Computed values

Task: estimate the r²SCAN+U result for orthorhombic VWO4 [Pna2_1, No. 33].
Answer: effective electron mass in the c direction 1.3 mₑ, electron effective mass along the a axis 1.4 mₑ and electron effective mass along b 7.2 mₑ

Q: What does r²SCAN+U give for monoclinic Li4Ni3SnO8 [C2/m, No. 12]?
A: The electron m* at 7° relative to the a axis is 1.9 mₑ, the electron effective mass in a direction tilted 7 degrees from the perpendicular to the ab plane is 4.1 mₑ and the electron effective mass along b is 5.9 mₑ.

Task: estimate the r²SCAN+U result for trigonal TlHgCrF6 [P312, No. 149].
Answer: electron mass m* in the basal (ab) plane 0.99 mₑ and effective electron mass in the c direction 1.3 mₑ

Q: What does DFT-r2SCAN give for hexagonal Dy2OSeF2 [P6_3/m, No. 176]?
A: The electron mass m* in the basal (ab) plane is 5.2 mₑ and the effective electron mass in the c direction is 1.4 mₑ.

Task: estimate the r²SCAN+rVV10 result for trigonal BiCl3 [P-31m, No. 162].
Answer: electron mass m* in the basal (ab) plane 0.63 mₑ and effective electron mass in the c direction 2.2 mₑ

Task: estimate the r²SCAN+rVV10 result for orthorhombic NbBr2F2 [Immm, No. 71].
Answer: effective electron mass in the c direction 3.2 mₑ, electron effective mass along b 5.2 mₑ and electron effective mass along the a axis 6.1 mₑ

Task: estimate the r²SCAN+U result for TlNiAsO4 [R-3].
Answer: electron mass m* in the basal (ab) plane 0.85 mₑ and effective electron mass in the c direction 3.7 mₑ

Q: What does r²SCAN+rVV10 give for monoclinic Cs4NpBr7 [C2/m, No. 12]?
A: The electron effective mass along b is 3.3 mₑ.

Q: What does DFT-r2SCAN give for triclinic Hf2ON2 [P1, No. 1]?
A: The electron effective mass in a direction tilted 19 degrees from the perpendicular to the ab plane is 0.62 mₑ, the electron mass 19° off the [11−1] direction is 0.66 mₑ and the electron m* at 20° relative to the a axis is 0.69 mₑ.

Task: estimate the r²SCAN+rVV10 result for Ac2HgO2S2 [P-3m1].
Answer: electron mass m* in the basal (ab) plane 0.58 mₑ and effective electron mass in the c direction 0.40 mₑ

Q: What does r²SCAN+rVV10 give for rhombohedral Na2AgYCl6 [R3, No. 146]?
A: The electron mass m* in the basal (ab) plane is 1.2 mₑ and the effective electron mass in the c direction is 1.2 mₑ.

Task: estimate the r²SCAN+rVV10 result for monoclinic RuHBrCl6 [C2, No. 5].
Answer: out-of-plane (⊥ ab) electron effective mass m* 3.7 mₑ and electron effective mass along b 36 mₑ

Task: estimate the r²SCAN+rVV10 result for tetragonal Sr8Sb5I [I-4, No. 82].
Answer: electron mass m* in the basal (ab) plane 1.7 mₑ and effective electron mass in the c direction 0.86 mₑ

Q: What does r²SCAN+rVV10 give for monoclinic CsUOSe2 [P2_1/m, No. 11]?
A: The electron effective mass along b is 8.8 mₑ.

Task: estimate the r²SCAN+rVV10 result for monoclinic C5H8O3 [C2/c, No. 15].
Answer: electron mass 2° off the c-axis 2.1 mₑ, electron effective mass along b 6.1 mₑ and m_e* (2° from a*) 8.0 mₑ

Task: estimate the r²SCAN+rVV10 result for CsCeVS4 [P21/m].
Answer: electron effective mass along the a axis 6.6 mₑ and electron effective mass along b 6.7 mₑ

Task: estimate the DFT-r2SCAN result for CaLaCuSe2S [Cmcm].
Answer: electron effective mass along the a axis 0.45 mₑ, effective electron mass in the c direction 1.2 mₑ and electron effective mass along b 1.3 mₑ

Q: What does DFT-r2SCAN give for LiYP4O12 [C2/c]?
A: The m_e* (15° from a*) is 0.53 mₑ, the electron effective mass along b is 0.54 mₑ and the electron mass 15° off the c-axis is 0.59 mₑ.

Q: What does r²SCAN+rVV10 give for triclinic PbHCl3 [P-1, No. 2]?
A: The conduction-band effective mass at 17° to the b direction is 0.66 mₑ, the electron mass 17° off the [101] direction is 1.5 mₑ and the electron mass 25° off the [11−1] direction is 4.8 mₑ.

Task: estimate the DFT-r2SCAN result for hexagonal YHfCoAs2 [P6_3mc, No. 186].
Answer: electron mass m* in the basal (ab) plane 0.50 mₑ and effective electron mass in the c direction 0.66 mₑ

Task: estimate the DFT-r2SCAN result for orthorhombic Gd3SbO7 [Cmcm, No. 63].
Answer: electron effective mass along the a axis 0.61 mₑ, electron effective mass along b 0.61 mₑ and effective electron mass in the c direction 0.63 mₑ

Task: estimate the r²SCAN+rVV10 result for orthorhombic Cs2NaScP2 [Ibam, No. 72].
Answer: effective electron mass in the c direction 0.32 mₑ, electron effective mass along the a axis 0.63 mₑ and electron effective mass along b 1.1 mₑ

Q: What does r²SCAN+rVV10 give for monoclinic B6N6H10 [C2/c, No. 15]?
A: The electron effective mass in a direction tilted 15 degrees from the perpendicular to the ab plane is 0.94 mₑ, the electron m* at 15° relative to the a axis is 2.6 mₑ and the electron effective mass along b is 9.5 mₑ.

Task: estimate the r²SCAN+U result for monoclinic Sr2LuWO6 [C2/m, No. 12].
Answer: m_e* (4° from a*) 0.66 mₑ, electron mass 4° off the c-axis 1.3 mₑ and electron effective mass along b 1.3 mₑ